Relaxed structures from a DFT study of a Ga vacancy near the interface of Al2SiO5 on GaN(0001)

They can include metastable forms and reference structures, such as a clean host or a free molecule. Learned potentials proposed many of the starting structures, and made any amorphous part.

A periodic cell (Al60Ga149H8N150O152Si30, charge -2, net moment 1 μB), relaxed in HSE06:
549
Lattice="11.037 11.47 0 -11.92 11.47 0 0.5053 -0.5656 23.5528" pbc="T T T"
N 7.238 8.603 0.041
N -10.486 10.139 0.049
N 0.995 10.136 0.048
N -8.335 12.396 0.029
N 3.145 12.396 0.037
N 0.466 1.665 0.061
N 2.693 3.963 0.084
N -3.407 5.553 0.086
N -1.197 7.847 0.073
N -4.245 8.605 0.056
N -2.098 10.871 0.083
N 9.379 10.874 0.077
N 0.028 13.133 0.067
N 2.254 15.435 0.101
N -3.842 17.022 0.067
N -1.636 19.318 0.067
Ga 3.64 7.534 0.539
Ga -3.461 12.198 0.501
Ga 8.017 12.196 0.501
Ga -6.538 12.966 0.499
Ga 4.943 12.964 0.501
Ga -4.347 15.203 0.541
Ga 3.193 19.008 0.549
Ga 1.418 5.297 0.63
Ga -1.606 6.006 0.624
Ga -4.786 6.826 0.636
Ga -5.632 9.835 0.572
Ga 5.849 9.831 0.559
Ga -8.663 10.561 0.605
Ga 2.819 10.556 0.598
Ga 7.13 15.203 0.555
Ga -7.412 15.984 0.578
Ga 4.067 15.987 0.593
Ga 0.977 16.77 0.645
Ga -2.048 17.478 0.621
Ga -5.224 18.291 0.621
Ga -0.794 3.004 0.653
Ga 0.586 8.331 0.662
Ga -2.544 9.083 0.732
Ga -11.814 11.383 0.725
Ga -0.332 11.38 0.726
Ga -9.677 13.664 0.693
Ga 1.802 13.662 0.702
Ga -1.235 14.473 0.654
Ga 0.142 19.804 0.668
Ga -2.985 20.553 0.724
N -3.88 3.741 2.519
N -7.863 7.564 2.54
N 3.618 7.561 2.523
N -5.632 9.883 2.532
N 5.848 9.886 2.513
N -3.449 12.159 2.478
N 8.03 12.16 2.479
N -6.524 12.914 2.47
N 4.957 12.917 2.479
N -4.319 15.208 2.496
N -7.409 15.966 2.534
N -0.789 2.981 2.593
N 1.424 5.297 2.569
N -1.653 6.04 2.576
N -4.757 6.811 2.588
N 0.562 8.335 2.589
N -2.532 9.101 2.644
N -8.721 10.621 2.561
N 2.758 10.619 2.554
N -11.824 11.381 2.637
N -0.344 11.378 2.64
N -9.628 13.661 2.608
N 1.852 13.663 2.621
N -1.229 14.451 2.594
N 4.07 15.97 2.559
N 0.987 16.767 2.59
N -2.09 17.512 2.566
N -5.194 18.281 2.563
N 0.12 19.805 2.595
N -2.97 20.572 2.631
Ga -2.566 2.467 3.18
Ga 2.754 4 3.195
Ga -0.331 4.768 3.221
Ga -3.432 5.526 3.189
Ga -6.534 6.291 3.181
Ga 4.954 6.282 3.172
Ga 1.887 7.059 3.228
Ga -1.201 7.817 3.24
Ga -4.324 8.596 3.213
Ga 7.156 8.593 3.202
Ga -7.399 9.345 3.187
Ga 4.086 9.34 3.171
Ga -10.476 10.119 3.246
Ga 1.008 10.113 3.244
Ga -2.129 10.901 3.231
Ga 9.351 10.896 3.233
Ga -5.207 11.663 3.176
Ga 6.276 11.654 3.173
Ga -8.273 12.402 3.207
Ga 3.206 12.393 3.203
Ga -3.013 13.942 3.179
Ga -6.084 14.701 3.162
Ga 5.393 14.698 3.169
Ga 2.309 15.469 3.204
Ga -0.781 16.24 3.224
Ga -3.875 16.993 3.18
Ga 1.441 18.536 3.244
Ga -1.651 19.287 3.243
Ga 0.533 1.704 3.259
Ga 0.086 13.172 3.257
N -2.553 2.466 5.132
N 2.732 3.993 5.126
N -3.431 5.527 5.143
N -6.532 6.293 5.137
N 4.96 6.284 5.107
N 7.158 8.612 5.126
N -7.405 9.355 5.146
N 4.081 9.353 5.124
N -5.198 11.654 5.13
N 6.281 11.657 5.129
N -2.991 13.931 5.127
N -6.074 14.697 5.094
N 5.394 14.702 5.125
N -3.863 16.983 5.109
N 0.541 1.698 5.196
N -0.334 4.761 5.16
N 1.872 7.059 5.162
N -1.205 7.83 5.182
N -4.321 8.596 5.16
N -10.488 10.123 5.188
N 0.996 10.118 5.188
N -2.111 10.892 5.171
N 9.367 10.893 5.17
N -8.285 12.408 5.157
N 3.194 12.4 5.157
N 0.1 13.165 5.197
N 2.305 15.46 5.157
N -0.774 16.23 5.162
N 1.428 18.535 5.184
N -1.654 19.299 5.18
Ga 0.095 -0.085 5.836
Ga 2.32 2.228 5.828
Ga -0.786 2.979 5.792
Ga -3.878 3.737 5.769
Ga 4.514 4.51 5.814
Ga 1.445 5.269 5.799
Ga -1.656 6.035 5.78
Ga -4.769 6.803 5.772
Ga 6.718 6.802 5.804
Ga 3.674 7.544 5.75
Ga -7.837 7.574 5.801
Ga 0.572 8.332 5.834
Ga -2.55 9.101 5.796
Ga 8.911 9.096 5.81
Ga -5.648 9.875 5.795
Ga 5.838 9.859 5.791
Ga -8.722 10.631 5.826
Ga 2.77 10.609 5.824
Ga -0.341 11.378 5.831
Ga -3.438 12.165 5.797
Ga 8.044 12.159 5.796
Ga -6.523 12.947 5.795
Ga 4.956 12.923 5.782
Ga 1.872 13.677 5.812
Ga -1.235 14.449 5.791
Ga -4.328 15.216 5.767
Ga 4.071 15.981 5.775
Ga 0.987 16.743 5.8
Ga -2.12 17.505 5.792
Ga 0.107 19.814 5.834
N 6.861 6.864 7.642
N 3.471 7.741 7.648
N -0.788 2.979 7.74
N -3.879 3.737 7.72
N 4.452 4.376 7.655
N 1.426 5.271 7.742
N -1.651 6.036 7.72
N -4.773 6.798 7.721
N -7.832 7.566 7.745
N -2.55 9.097 7.745
N -5.648 9.863 7.746
N 5.837 9.882 7.741
N -3.418 12.157 7.744
N 8.055 12.169 7.743
N -6.52 12.912 7.73
N 4.945 12.937 7.727
N -1.219 14.442 7.738
N -4.314 15.203 7.71
N 4.066 15.983 7.726
N 1.006 16.744 7.744
N -2.061 17.497 7.723
N 0.09 -0.091 7.795
N 2.278 2.188 7.784
N 0.567 8.352 7.785
N 8.954 9.129 7.751
N -8.73 10.618 7.786
N 2.757 10.623 7.785
N -0.347 11.372 7.792
N 1.866 13.677 7.778
N 0.129 19.83 7.782
Ga -3.426 5.534 8.308
Ga -5.203 11.67 8.347
Ga 6.281 11.663 8.348
Ga -6.129 14.779 8.343
Ga -3.916 17.035 8.289
Ga 0.524 1.697 8.395
Ga -2.543 2.478 8.374
Ga 2.798 4.021 8.383
Ga -0.32 4.757 8.361
Ga -6.535 6.285 8.397
Ga 1.881 7.02 8.431
Ga -1.208 7.823 8.356
Ga 7.155 8.543 8.354
Ga -4.323 8.583 8.361
Ga -7.41 9.336 8.425
Ga -2.127 10.873 8.419
Ga 9.354 10.875 8.424
Ga -8.273 12.414 8.396
Ga 3.203 12.398 8.406
Ga 0.081 13.167 8.39
Ga -2.997 13.96 8.367
Ga 5.383 14.718 8.362
Ga 2.314 15.476 8.389
Ga -0.767 16.231 8.353
Ga 1.444 18.532 8.386
Ga -1.661 19.291 8.351
Ga 4.112 9.349 8.464
Ga -10.49 10.142 8.468
Ga 1.001 10.133 8.464
N -3.407 5.548 10.235
N -3.852 17.017 10.223
N -2.531 2.497 10.336
N -0.312 4.76 10.315
N 1.88 7.063 10.348
N -1.189 7.814 10.286
N -4.337 8.571 10.303
N 7.15 8.574 10.304
N -5.209 11.694 10.275
N 6.269 11.7 10.274
N -2.973 13.965 10.331
N -6.109 14.733 10.302
N 5.373 14.737 10.311
N -0.75 16.225 10.307
N 1.454 18.527 10.321
N -1.612 19.28 10.293
N 0.497 1.692 10.362
N 2.723 3.997 10.364
N -6.54 6.261 10.357
N -7.41 9.302 10.38
N 4.07 9.314 10.397
N -2.169 10.864 10.398
N 9.309 10.869 10.402
N -8.282 12.388 10.373
N 3.196 12.399 10.373
N 0.063 13.167 10.357
N 2.299 15.477 10.358
N -10.502 10.171 10.488
N 0.978 10.18 10.472
N 4.897 6.279 10.555
Ga -1.647 6.042 10.847
Ga 6.651 6.759 10.841
Ga -4.341 15.279 10.835
Ga -2.111 17.508 10.83
Ga 2.288 2.21 10.877
Ga -3.88 3.794 10.852
Ga -4.76 6.78 10.882
Ga 0.566 8.332 10.93
Ga -5.636 9.891 10.895
Ga 5.855 9.868 10.904
Ga 4.961 12.934 10.936
Ga -6.518 12.958 10.921
Ga 1.845 13.678 10.882
Ga 0.986 16.774 10.947
Ga 0.131 19.793 10.938
Ga -0.775 3.009 10.972
Ga 4.498 4.548 10.994
Ga 1.445 5.301 10.966
Ga -2.567 9.025 10.994
Ga 8.902 9.013 10.991
Ga -0.433 11.409 11.035
Ga 11.039 11.409 11.041
Ga -3.482 12.196 10.951
Ga 7.998 12.187 10.955
Ga -1.227 14.481 10.965
Ga 4.056 15.978 11.034
Ga -7.842 7.527 11.103
Ga -8.665 10.606 11.102
Ga 2.815 10.598 11.099
Ga 3.651 7.51 11.163
H -2.428 8.69 12.487
H -2.822 20.189 12.485
O -5.486 10.309 12.619
O 5.995 10.346 12.62
O 2.228 2.069 12.745
O -3.913 3.832 12.703
O -1.692 5.669 12.697
O -4.633 6.412 12.671
O 0.804 8.231 12.739
O 1.793 13.558 12.749
O -4.335 15.302 12.694
O -2.101 17.148 12.688
O -4.971 17.928 12.67
O -3.579 12.552 12.829
O 7.898 12.565 12.83
O -6.463 13.291 12.798
O 5.006 13.296 12.801
O 0.524 19.656 12.757
O -0.399 0.381 12.903
O -0.375 3.163 12.887
O 4.113 4.134 12.945
O 1.182 5.465 12.88
O -8.193 10.476 12.88
O 3.282 10.543 12.876
O -0.837 11.847 12.896
O -0.807 14.63 12.879
O 3.715 15.638 12.909
O 0.756 16.926 12.855
O 3.128 18.554 12.885
O 3.47 7.236 12.987
Al -4.81 13.744 13.402
Al 6.664 13.736 13.413
Al 0.614 1.779 13.508
Al -0.342 4.838 13.482
Al -3.289 5.43 13.497
Al 0.17 13.247 13.507
Al -0.768 16.306 13.472
Al -3.701 16.908 13.478
Al -8.055 13.737 13.591
Al 3.419 13.711 13.602
Al 1.71 18.138 13.773
Al 2.147 6.624 13.856
Al -2.421 11.654 13.874
Al 9.06 11.667 13.876
O -3.346 10.094 14.014
O 8.147 10.104 14.004
Si -5.03 10.07 14.101
Si 6.462 10.077 14.095
Si 0.521 8.833 14.188
Si 0.118 20.295 14.185
Al -5.12 7.045 14.271
Al 6.395 7.044 14.254
Si -8.611 10.824 14.376
Si 2.861 10.822 14.382
Si 3.836 16.243 14.434
Si 4.283 4.753 14.454
O -10.137 10.207 14.454
O 1.347 10.192 14.458
O -1.413 20.359 14.493
O -3.346 7.041 14.605
O -5.528 8.643 14.644
O 5.986 8.645 14.634
O -0.993 8.938 14.573
O -8.458 12.391 14.659
O 2.998 12.393 14.688
O -3.76 18.508 14.659
O 5.555 5.618 14.805
Al 8.841 8.645 14.845
O 5.118 17.076 14.831
O -2.744 4.492 14.886
Al -2.656 8.641 14.857
O -3.155 15.954 14.863
O 2.953 5.487 15.132
O 1.118 7.536 15.076
O -4.797 13.861 15.082
O 6.661 13.874 15.087
O 3.655 14.733 15.128
O 2.513 16.989 15.094
O 0.723 19.012 15.076
O 0.775 1.714 15.184
O -5.442 11.174 15.171
O 6.047 11.181 15.169
O 0.329 13.179 15.183
O -7.798 14.718 15.165
O -0.3 5.248 15.266
O -0.718 16.721 15.256
O -2.201 12.212 15.458
O 9.265 12.24 15.458
O -7.925 10.296 15.837
O 3.559 10.297 15.837
Si -1.724 4.763 16.028
Si -2.148 16.232 16.011
Al 0.087 6.761 16.441
O -2.906 9.209 16.433
O 8.639 9.272 16.411
Al -0.334 18.228 16.422
Al 1.08 0.848 16.578
Al 5.17 11.094 16.642
Al 0.63 12.289 16.566
Si -5.237 13.901 16.575
Si 6.227 13.907 16.581
Al -6.307 11.084 16.652
Al -8.252 13.846 16.735
Al 3.187 13.86 16.72
O 4.865 12.986 16.839
O -1.814 14.835 16.829
O -1.391 3.377 16.857
O -10.703 10.598 16.89
O 0.776 10.578 16.885
O -6.59 12.97 16.852
O 1.328 14.98 16.935
Al 2.337 16.509 16.948
O 1.74 3.512 16.971
Al 2.763 5.018 16.974
O -1.785 6.117 16.961
Al -2.422 12.845 16.992
Al 9.041 12.829 17.008
O -2.209 17.573 16.958
O -5.339 15.348 17.223
O 6.147 15.353 17.234
O -9.217 12.457 17.308
O 2.246 12.452 17.312
O 1.462 6.183 17.416
O -0.313 8.148 17.431
Al -8.822 10.641 17.383
Al 2.662 10.64 17.386
O 1.028 17.65 17.412
O -0.746 19.625 17.391
O -4.126 13.091 17.534
O 7.331 13.085 17.538
Al 0.21 3.247 17.698
O 3.89 6.593 17.708
Al -0.207 14.71 17.664
O 3.551 15.344 17.741
O 3.452 18.077 17.697
O 3.986 3.856 17.765
O -4.77 6.772 17.761
O 6.713 6.762 17.759
Si -3.341 9.699 17.847
Si 8.153 9.703 17.828
O -4.95 10.138 17.785
O 6.541 10.128 17.772
O -0.178 1.395 17.878
O -0.617 12.858 17.864
Si 0.405 9.426 17.98
Si -0.043 20.899 17.966
Al -3.047 6.738 18.235
O -9.452 9.053 18.186
O 2.036 9.053 18.191
O -7.272 10.793 18.213
O 4.218 10.798 18.208
O -2.551 11.18 18.236
O 8.924 11.195 18.238
Al -3.481 18.194 18.221
Al 2.412 7.316 18.449
Al 1.971 18.79 18.447
Si -6.164 6.889 18.537
Si 5.318 6.881 18.533
Al -6.377 15.534 18.601
Al 5.096 15.542 18.601
O -3.037 8.443 18.837
O 8.457 8.436 18.8
O -0.598 15.566 19.119
O -0.172 4.103 19.156
Al 5.442 10.047 19.212
Al -6.047 10.053 19.224
O -0.218 10.212 19.209
Al -1.167 11.626 19.243
Al 10.31 11.625 19.248
O -0.677 21.668 19.2
O -2.646 5.316 19.279
O -6.516 8.297 19.282
O 4.967 8.293 19.272
O -3.073 16.775 19.27
Al -4.372 13.198 19.396
Al 7.092 13.203 19.398
O -2.322 2.549 19.459
O -2.745 14.011 19.454
O 5.368 5.568 19.557
O -5.718 14.279 19.644
Si -2.137 15.554 19.647
O 4.919 17.044 19.559
Si -1.719 4.092 19.665
O 5.746 14.286 19.651
O -4.828 11.554 19.986
O 6.652 11.555 19.981
O 2.062 6.959 20.055
O 1.632 18.426 20.053
O -0.793 0.905 20.899
O -1.225 12.374 20.896
O -6.131 10.016 21.082
O 5.35 10.012 21.071
O 1.417 2.569 21.315
O -1.353 3.815 21.291
O 2.317 4.729 21.316
O -2.091 7.307 21.318
O 6.353 7.487 21.346
O 8.031 9.839 21.339
O -10.182 11.096 21.31
O 1.305 11.095 21.317
O -4.244 13.459 21.341
O 7.221 13.459 21.348
O 0.982 14.038 21.327
O -1.766 15.283 21.274
O 1.885 16.196 21.326
O -2.522 18.774 21.305
O -5.132 7.49 21.36
O -8.555 9.043 21.374
O 2.923 9.037 21.371
O -3.448 9.843 21.352
O -7.311 14.106 21.409
O 4.165 14.089 21.428
Al -2.044 2.146 21.537
Al -5.823 5.873 21.524
Al 5.663 5.868 21.515
O 0.28 6.028 21.48
Si 2.413 6.358 21.5
O 4.047 6.678 21.5
Al -6.877 8.434 21.548
Al 4.605 8.431 21.537
O 0.231 8.647 21.466
Si -4.727 10.794 21.485
Si 6.752 10.79 21.478
Al -2.472 13.617 21.529
Si -5.676 14.408 21.514
Si 5.795 14.408 21.524
O -5.221 15.95 21.498
O 6.243 15.951 21.509
O -0.137 17.502 21.485
Si 1.964 17.827 21.506
O 3.6 18.15 21.516
O -0.205 20.117 21.461
Al 0.46 4.235 21.59
Al 0.031 15.704 21.607
Al -3.555 8.131 21.712
Al 7.929 8.126 21.702
Al 0.83 0.993 21.763
Al 3.047 3.211 21.797
Si -9.96 9.593 21.831
Si 1.519 9.589 21.83
Al 0.393 12.46 21.765
Al 2.609 14.678 21.813
Si -0.606 7.317 21.873
Si -1.041 18.788 21.87
H -2.94 5.002 22.621
H -1.587 10.225 22.62
H 9.89 10.231 22.613
H -7.882 11.827 22.564
H 3.597 11.835 22.572
H -3.373 16.471 22.602
N 6.736 11.128 23.246
N -4.743 11.128 23.253
N -2.013 1.933 23.431
N 2.313 6.525 23.368
N -2.447 13.402 23.423
N -5.605 14.159 23.407
N 5.873 14.162 23.424
N 1.871 17.995 23.381
N 0.209 4.171 23.521
N -6.008 5.717 23.542
N 5.473 5.715 23.522
N -6.852 8.742 23.505
N 4.629 8.739 23.493
N -0.227 15.642 23.528
